Within r2SCAN-D4//ωB97X-D3(BJ), the gas-phase ion-pair formation e⁻ + Sn(vinyl)4 → Sn(vinyl)3⁺ + C2H3⁻ + e⁻ (remark: not checked against measurements) is found to have a thermochemical threshold at 0 K of 8.72 eV. Within PBE0-D3(BJ)//ωB97X-D3(BJ), the gas-phase dissociative ionization e⁻ + SiMe2(OH)2 → SiMe(OH)2⁺ + CH3 + 2 e⁻ (remark: not checked against measurements) is found to have a thermochemical threshold at 0 K of 10.29 eV. Within CCSD(T)//ωB97X-D3(BJ), the gas-phase dissociative ionization e⁻ + C2HF3 → CF2=CH⁺ + F + 2 e⁻ (parent molecule: trifluoroethylene) (remark: a ground state's spin is unsure) is found to have a thermochemical threshold at 0 K of 15.43 eV. dissociative electron capture by gaseous SiH₂F₂ to give SiHF₂⁻ and atomic hydrogen was studied in ωB97M-V//ωB97X-D3(BJ) (remark: not checked against measurements), where its thermochemical threshold at 0 K equals 2.27 eV. the gas-phase dissociative electron attachment e⁻ + Pd(allyl)(OH) → Pd(allyl)⁻ (rearranged) + OH was studied in r2SCAN-D4//ωB97X-D3(BJ) (remark: not checked against measurements), where its thermochemical threshold at 0 K equals 2.60 eV. Within CCSD(T)//ωB97X-D3(BJ), the gas-phase dissociative electron attachment e⁻ + Me2S → SMe⁻ + CH3 (parent molecule: dimethyl sulfide) (remark: not checked against measurements) is found to have a thermochemical threshold at 0 K of 1.27 eV. the gas-phase ion-pair formation e⁻ + GeMe3(OCH2CF3) → GeMe2(OCH2CF3)⁺ + CH3⁻ + e⁻ was studied in PBE0-D3(BJ)//ωB97X-D3(BJ) (remark: not checked against measurements), where its thermochemical threshold at 0 K equals 9.86 eV. Within ωB97M-V//ωB97X-D3(BJ), the gas-phase dissociative ionization e⁻ + Ir(SiH3)(CO)3 → Ir(CO)3 + SiH3⁺ + 2 e⁻ (remark: not checked against measurements) is found to have a thermochemical threshold at 0 K of 11.21 eV. the gas-phase dissociative electron attachment e⁻ + nBuSH → nBu + SH⁻ (parent molecule: 1-butanethiol) was studied in ωB97M-V//ωB97X-D3(BJ) (remark: not checked against measurements), where its thermochemical threshold at 0 K equals 0.89 eV. the electron-induced loss of a singly charged hydrogen cation from gas-phase AsH₂Cl leaving neutral AsHCl and 2 free electrons was studied in PBE0-D3(BJ)//ωB97X-D3(BJ) (remark: not checked against measurements), where its thermochemical threshold at 0 K equals 16.48 eV. Within ωB97M-V//ωB97X-D3(BJ), the electron-induced loss of a singly charged oxygen cation from gas-phase SiO(OH) leaving neutral Si(OH) and 2 free electrons (remark: not checked against measurements) is found to have a thermochemical threshold at 0 K of 19.42 eV. Within ωB97M-V//ωB97X-D3(BJ), gas-phase dissociative attachment (e + V(NH₂)₂ → NH₂⁻ + V(NH₂)) (remark: not checked against measurements) is found to have a thermochemical threshold at 0 K of 3.06 eV. Within ωB97M-V//ωB97X-D3(BJ), the gas-phase dissociative ionization e⁻ + TeEtF → TeF⁺ + C2H5 + 2 e⁻ (remark: not checked against measurements) is found to have a thermochemical threshold at 0 K of 11.40 eV. Within r2SCAN-D4//ωB97X-D3(BJ), dissociative electron capture by gaseous CHFI to give CHI⁻ and atomic fluorine (remark: not checked against measurements) is found to have a thermochemical threshold at 0 K of 3.18 eV. Within PBE0-D3(BJ)//ωB97X-D3(BJ), the gas-phase dissociative electron attachment e⁻ + AcOEt → OAc⁻ + C2H5 (parent molecule: ethyl acetate) (remark: not checked against measurements) is found to have a thermochemical threshold at 0 K of 0.54 eV. the gas-phase dissociative electron attachment e⁻ + SiMe2(OiPr) → SiMe(OiPr)⁻ + CH3 was studied in PBE0-D3(BJ)//ωB97X-D3(BJ) (remark: not checked against measurements), where its thermochemical threshold at 0 K equals 2.10 eV. Within r2SCAN-D4//ωB97X-D3(BJ), the gas-phase ion-pair formation e⁻ + ZrCl3(NHtBu) → ZrCl2(NHtBu)⁺ (rearranged) + Cl⁻ + e⁻ (remark: not checked against measurements) is found to have a thermochemical threshold at 0 K of 8.01 eV. dissociative electron capture by gaseous CHFCl to give CFCl⁻ and atomic hydrogen was studied in PBE0-D3(BJ)//ωB97X-D3(BJ) (remark: not checked against measurements), where its thermochemical threshold at 0 K equals 2.23 eV. dissociative electron capture by gaseous SiHF₂I to give SiHF₂⁻ and atomic iodine was studied in ωB97M-V//ωB97X-D3(BJ) (remark: not checked against measurements), where its thermochemical threshold at 0 K equals 1.51 eV. Within r2SCAN-D4//ωB97X-D3(BJ), the fragmentation of an isolated Ru(CO)₂(NH₃) molecule into Ru(CO)₂⁻ and NH₃ upon electron attachment (remark: not checked against measurements) is found to have a thermochemical threshold at 0 K of -0.04 eV. the gas-phase dissociative electron attachment e⁻ + nPrSH → CH2CH2SH + CH3⁻ (parent molecule: 1-propanethiol) was studied in r2SCAN-D4//ωB97X-D3(BJ) (remark: not checked against measurements), where its thermochemical threshold at 0 K equals 3.48 eV. Within B2GP-PLYP-D3(BJ)//ωB97X-D3(BJ), the gas-phase ion-pair formation e⁻ + SiH2(OtBu) → SiH2⁻ + OtBu⁺ (rearranged) + e⁻ (remark: not checked against measurements) is found to have a thermochemical threshold at 0 K of 8.67 eV. Within r2SCAN-D4//ωB97X-D3(BJ), the gas-phase reaction e + MgI → Mg⁺ + I + 2e (remark: not checked against measurements) is found to have a thermochemical threshold at 0 K of 9.60 eV. Within CCSD(T)//ωB97X-D3(BJ), dissociative electron capture by Zr(SH) in the gas phase to form Zr⁻ and SH (remark: not checked against measurements; a ground state's spin is unsure; an atom's spin-orbit lowering may be too small; the neutral has a lower form) is found to have a thermochemical threshold at 0 K of 3.00 eV.